Calculated properties

crystal, symmetry, functional, remark, excess enthalpy over a mechanical mixture of P-3m1 KTlAu2Te2 and P-3m1 RbTlAu2Te2 [meV per atom]
monoclinic RbKTl2Au4Te4, No. 12, TM, doubtful: it includes the strain energy of another functional's geometry, 1.637